Calculated properties

Q: What does transition-state theory with Eckart tunneling on PBE0-D3(BJ)//ωB97X-D3(BJ) give for the gas-phase proton-transfer reaction NbH2Cl3 + H2 → NbH3Cl2 + HCl (remark: the same calculation in ωB97M-V missed its lab check on rates)?
A: The common logarithm of the high-pressure limiting rate coefficient in cm³ molecule⁻¹ s⁻¹ at 100 °C is -28.3, the common logarithm of the high-pressure limiting rate coefficient in cm³ molecule⁻¹ s⁻¹ at 200 °C is -24.9, the common logarithm of the high-pressure limiting rate coefficient in cm³ molecule⁻¹ s⁻¹ at 300 °C is -22.6 and the common logarithm of the high-pressure limiting rate coefficient in cm³ molecule⁻¹ s⁻¹ at 400 °C is -21.1.